Calculated properties

| compound | symmetry | system | method | remark | result |
|---|---|---|---|---|---|
| cubic boron nitride (BN) | No. 216 | N antisite on the B site, net spin 1 μB at charge -1 and 0 μB at charge -2, in a metastable form at charge -1 | HSE06 | such values missed their lab check | relaxation energy (charge -1, from the geometry of charge -2) 0.72 eV; Huang Rhys factor (charge -1, from the geometry of charge -2) 8.7; effective phonon energy (charge -1, along the -1/-2 configuration coordinate) 73 meV; relaxation energy (charge -2, from the geometry of charge -1) 0.89 eV; Huang Rhys factor (charge -2, from the geometry of charge -1) 9.9; effective phonon energy (charge -2, along the -1/-2 configuration coordinate) 83 meV |
| bixbyite In2O3 | Ia-3 | C on O's site next to interstitial H, net spin 1 μB at charge +2 and 0 μB at charge +1 | HSE06 | it has rearranged away from the named sites; one charge is never the lowest (negative U); a lower electronic state was found; such values missed their lab check | relaxation energy (charge +2, from the geometry of charge +1) 0.99 eV; Huang Rhys factor (charge +2, from the geometry of charge +1) 29; effective phonon energy (charge +2, along the +2/+1 configuration coordinate) 30 meV; relaxation energy (charge +1, from the geometry of charge +2) 0.97 eV; Huang Rhys factor (charge +1, from the geometry of charge +2) 27; effective phonon energy (charge +1, along the +2/+1 configuration coordinate) 32 meV |
| α-aluminium oxide | No. 167 | F dopant on an O site next to an O vacancy defect, net spin 1 μB at charge +2 and 0 μB at charge +1 | HISS | the pair isn't bound at some charges; such values missed their lab check | relaxation energy (charge +2, from the geometry of charge +1) 1.80 eV; Huang Rhys factor (charge +2, from the geometry of charge +1) 29; effective phonon energy (charge +2, along the +2/+1 configuration coordinate) 55 meV; relaxation energy (charge +1, from the geometry of charge +2) 1.71 eV; Huang Rhys factor (charge +1, from the geometry of charge +2) 28; effective phonon energy (charge +1, along the +2/+1 configuration coordinate) 54 meV |
| ZB gallium(III) arsenide | - | N in an interstitial position, net spin 0 μB at charge +1 and 1 μB at charge 0, in a metastable form at charge +1 | HSE06 | such values missed their lab check | relaxation energy (charge +1, from the geometry of charge 0) 0.09 eV; Huang Rhys factor (charge +1, from the geometry of charge 0) 4.2; effective phonon energy (charge +1, along the +1/0 configuration coordinate) 20 meV; relaxation energy (charge 0, from the geometry of charge +1) 0.11 eV; Huang Rhys factor (charge 0, from the geometry of charge +1) 4.5; effective phonon energy (charge 0, along the +1/0 configuration coordinate) 23 meV |
| anatase (titania) | - | Cr dopant on a Ti site, net spin 2 μB at charge 0 and 3 μB at charge -1 | DD-r²SCAN | such values missed their lab check | relaxation energy (charge 0, from the geometry of charge -1) 1.04 eV; Huang Rhys factor (charge 0, from the geometry of charge -1) 18; effective phonon energy (charge 0, along the 0/-1 configuration coordinate) 52 meV; relaxation energy (charge -1, from the geometry of charge 0) 1.16 eV; Huang Rhys factor (charge -1, from the geometry of charge 0) 21; effective phonon energy (charge -1, along the 0/-1 configuration coordinate) 49 meV |
| baddeleyite (zirconium oxide) | - | interstitial Zr, net spin 0 μB at charge +2 and 1 μB at charge +1 | DD-r²SCAN | a lower electronic state was found; such values missed their lab check | relaxation energy (charge +2, from the geometry of charge +1) 0.77 eV; Huang Rhys factor (charge +2, from the geometry of charge +1) 18; effective phonon energy (charge +2, along the +2/+1 configuration coordinate) 34 meV; relaxation energy (charge +1, from the geometry of charge +2) 0.75 eV; Huang Rhys factor (charge +1, from the geometry of charge +2) 17; effective phonon energy (charge +1, along the +2/+1 configuration coordinate) 34 meV |
| rutile GeO2 | P42/mnm | Ni on Ge's site, net spin 0 μB at charge 0 and 1 μB at charge -1 | HISS | such values missed their lab check | relaxation energy (charge 0, from the geometry of charge -1) 1.04 eV; Huang Rhys factor (charge 0, from the geometry of charge -1) 15; effective phonon energy (charge 0, along the 0/-1 configuration coordinate) 62 meV; relaxation energy (charge -1, from the geometry of charge 0) 1.11 eV; Huang Rhys factor (charge -1, from the geometry of charge 0) 16; effective phonon energy (charge -1, along the 0/-1 configuration coordinate) 63 meV |
| diamond cubic Si | Fd-3m | Zn on Si's site next to a vacancy of Si, net spin 0 μB at charge 0 and 1 μB at charge -1 | r2SCAN | it has rearranged away from the named sites; from an extrapolated curve; such values missed their lab check | relaxation energy (charge -1, from the geometry of charge 0) 0.02 eV; Huang Rhys factor (charge -1, from the geometry of charge 0) 0.74 |
| diamond (carbon) | - | Be on a lattice site next to H in an interstitial position, net spin 1 μB at charge 0 and 0 μB at charge -1 | HSE06 | such values missed their lab check | relaxation energy (charge 0, from the geometry of charge -1) 0.25 eV; Huang Rhys factor (charge 0, from the geometry of charge -1) 2.5; effective phonon energy (charge 0, along the 0/-1 configuration coordinate) 99 meV; relaxation energy (charge -1, from the geometry of charge 0) 0.35 eV; Huang Rhys factor (charge -1, from the geometry of charge 0) 2.8; effective phonon energy (charge -1, along the 0/-1 configuration coordinate) 125 meV |
| β-silicon nitride | - | N vacancy defect next to H in an interstitial position, on the N site with 3 Si neighbours at a mean 1.74 Å, net spin 0 μB at charge 0 and 1 μB at charge -1, in a metastable form at charge 0 | HISS | one charge is never the lowest (negative U); such values missed their lab check | relaxation energy (charge 0, from the geometry of charge -1) 1.61 eV; relaxation energy (charge -1, from the geometry of charge 0) 1.46 eV |
| low quartz (silicon dioxide) | - | Al dopant on a Si site next to a C dopant on a Si site, net spin 2 μB at charge +1 and 1 μB at charge 0 | r2SCAN | from an extrapolated curve; such values missed their lab check | relaxation energy (charge +1, from the geometry of charge 0) 0.54 eV; Huang Rhys factor (charge +1, from the geometry of charge 0) 9.5 |
| zincite (zinc(II) oxide) | - | N dopant on an O site next to a Zn vacancy defect, net spin 0 μB at charge +3 and 1 μB at charge +2, in a metastable form at charge +2 | DD-r²SCAN | it has rearranged away from the named sites; the same atoms are lower as another defect; one charge is never the lowest (negative U); such values missed their lab check | relaxation energy (charge +3, from the geometry of charge +2) 1.45 eV; Huang Rhys factor (charge +3, from the geometry of charge +2) 50; effective phonon energy (charge +3, along the +3/+2 configuration coordinate) 27 meV; effective phonon energy (charge +2, along the +3/+2 configuration coordinate) 31 meV |
| diamond-cubic Ge | Fd-3m | Ga on Ge's site next to S on Ge's site, net spin 0 μB at charge +1 and 1 μB at charge 0 | DD-r²SCAN | depends on the cell's size; such values missed their lab check | relaxation energy (charge +1, from the geometry of charge 0) 0.03 eV; Huang Rhys factor (charge +1, from the geometry of charge 0) 2.6; effective phonon energy (charge +1, along the +1/0 configuration coordinate) 13 meV; relaxation energy (charge 0, from the geometry of charge +1) 0.03 eV; Huang Rhys factor (charge 0, from the geometry of charge +1) 2.3; effective phonon energy (charge 0, along the +1/0 configuration coordinate) 12 meV |
| wurtzite GaN | P63mc | F on N's site next to Sc on Ga's site, net spin 1 μB at charge +1 and 0 μB at charge 0 | r2SCAN | one charge is never the lowest (negative U); it has rearranged away from the named sites; such values missed their lab check | relaxation energy (charge +1, from the geometry of charge 0) 1.22 eV; Huang Rhys factor (charge +1, from the geometry of charge 0) 53; effective phonon energy (charge +1, along the +1/0 configuration coordinate) 21 meV; relaxation energy (charge 0, from the geometry of charge +1) 0.85 eV; Huang Rhys factor (charge 0, from the geometry of charge +1) 35; effective phonon energy (charge 0, along the +1/0 configuration coordinate) 21 meV |
| cassiterite (stannic oxide) | - | Ag dopant on a Sn site, net spin 1 μB at charge 0 and 2 μB at charge -1 | DD-r²SCAN | such values missed their lab check | relaxation energy (charge 0, from the geometry of charge -1) 0.82 eV; Huang Rhys factor (charge 0, from the geometry of charge -1) 15; effective phonon energy (charge 0, along the 0/-1 configuration coordinate) 47 meV; relaxation energy (charge -1, from the geometry of charge 0) 0.94 eV; Huang Rhys factor (charge -1, from the geometry of charge 0) 18; effective phonon energy (charge -1, along the 0/-1 configuration coordinate) 47 meV |
| HZO (HfZrO₄) | No. 7 | Ga dopant on a Hf site next to an O vacancy defect, on the O site with 2 Hf + 1 Zr neighbours at a mean 2.11 Å, net spin 0 μB at charge -1 and 1 μB at charge -2 | HSE06 | such values missed their lab check | relaxation energy (charge -1, from the geometry of charge -2) 0.90 eV; Huang Rhys factor (charge -1, from the geometry of charge -2) 32; effective phonon energy (charge -1, along the -1/-2 configuration coordinate) 21 meV; effective phonon energy (charge -2, along the -1/-2 configuration coordinate) 18 meV |
| 4H-silicon carbide | - | Al dopant on a C site, on the hexagonal site of C, net spin 1 μB at charge 0 and 0 μB at charge -1, in a metastable form at charge -1 | r2SCAN | the same atoms are lower as another defect; such values missed their lab check | relaxation energy (charge 0, from the geometry of charge -1) 0.33 eV; Huang Rhys factor (charge 0, from the geometry of charge -1) 4.8; effective phonon energy (charge 0, along the 0/-1 configuration coordinate) 59 meV; relaxation energy (charge -1, from the geometry of charge 0) 0.34 eV; Huang Rhys factor (charge -1, from the geometry of charge 0) 4.8; effective phonon energy (charge -1, along the 0/-1 configuration coordinate) 61 meV |
| tetragonal SrTiO3 | I4/mcm | Tc on Ti's site, net spin 3 μB at charge 0 and 2 μB at charge -1 | HSE06 | depends on the cell's size; may include a distortion of the host itself; from an extrapolated curve; such values missed their lab check | relaxation energy (charge -1, from the geometry of charge 0) 0.59 eV; Huang Rhys factor (charge -1, from the geometry of charge 0) 13 |
| cubic yttrium(III) oxide | No. 206 | Y vacancy defect, on the Y site with 6 O neighbours at a mean 2.28 Å, net spin 2 μB at charge +1 and 1 μB at charge 0 | HSE06 | such values missed their lab check | relaxation energy (charge +1, from the geometry of charge 0) 0.89 eV; Huang Rhys factor (charge +1, from the geometry of charge 0) 23; effective phonon energy (charge +1, along the +1/0 configuration coordinate) 32 meV; relaxation energy (charge 0, from the geometry of charge +1) 1.31 eV; Huang Rhys factor (charge 0, from the geometry of charge +1) 32; effective phonon energy (charge 0, along the +1/0 configuration coordinate) 36 meV |
| wurtzite aluminum nitride | - | C dopant on a N site next to an Al vacancy defect, net spin 1 μB at charge -1 and 0 μB at charge -2 | r2SCAN | one charge is never the lowest (negative U); such values missed their lab check | relaxation energy (charge -1, from the geometry of charge -2) 0.47 eV; Huang Rhys factor (charge -1, from the geometry of charge -2) 6.8; effective phonon energy (charge -1, along the -1/-2 configuration coordinate) 54 meV; relaxation energy (charge -2, from the geometry of charge -1) 0.54 eV; Huang Rhys factor (charge -2, from the geometry of charge -1) 7.3; effective phonon energy (charge -2, along the -1/-2 configuration coordinate) 60 meV |
| Si2N2O | Cmc21 | Ni on Si's site, net spin 4 μB at charge 0 and 3 μB at charge -1 | DD-r²SCAN | the spin is unsure; such values missed their lab check | relaxation energy (charge 0, from the geometry of charge -1) 0.91 eV; Huang Rhys factor (charge 0, from the geometry of charge -1) 13; effective phonon energy (charge 0, along the 0/-1 configuration coordinate) 58 meV; relaxation energy (charge -1, from the geometry of charge 0) 1.01 eV; Huang Rhys factor (charge -1, from the geometry of charge 0) 14; effective phonon energy (charge -1, along the 0/-1 configuration coordinate) 65 meV |
| β-gallia | - | N dopant on an O site next to an O vacancy defect, on the O site with 4 Ga neighbours at a mean 2.01 Å and the O site with 3 Ga neighbours at a mean 1.87 Å, net spin 1 μB at charge +2 and 0 μB at charge +1, in a metastable form at charge +1 | r2SCAN | such values missed their lab check | relaxation energy (charge +2, from the geometry of charge +1) 1.01 eV; Huang Rhys factor (charge +2, from the geometry of charge +1) 23; effective phonon energy (charge +2, along the +2/+1 configuration coordinate) 37 meV; relaxation energy (charge +1, from the geometry of charge +2) 1.03 eV; Huang Rhys factor (charge +1, from the geometry of charge +2) 23; effective phonon energy (charge +1, along the +2/+1 configuration coordinate) 39 meV |
| rhombohedral perovskite lanthanum aluminum oxide | - | O vacancy defect, net spin 1 μB at charge +1 and 0 μB at charge 0 | r2SCAN | such values missed their lab check | relaxation energy (charge +1, from the geometry of charge 0) 0.99 eV; Huang Rhys factor (charge +1, from the geometry of charge 0) 22; effective phonon energy (charge +1, along the +1/0 configuration coordinate) 38 meV; relaxation energy (charge 0, from the geometry of charge +1) 0.92 eV; Huang Rhys factor (charge 0, from the geometry of charge +1) 20; effective phonon energy (charge 0, along the +1/0 configuration coordinate) 37 meV |
| monoclinic HfO2 | P21/c | Sn on Hf's site next to Ta on Hf's site, net spin 1 μB at charge 0 and 0 μB at charge -1 | DD-r²SCAN | one charge is never the lowest (negative U); such values missed their lab check | relaxation energy (charge 0, from the geometry of charge -1) 1.19 eV; Huang Rhys factor (charge 0, from the geometry of charge -1) 25; effective phonon energy (charge 0, along the 0/-1 configuration coordinate) 41 meV; relaxation energy (charge -1, from the geometry of charge 0) 1.08 eV; Huang Rhys factor (charge -1, from the geometry of charge 0) 22; effective phonon energy (charge -1, along the 0/-1 configuration coordinate) 43 meV |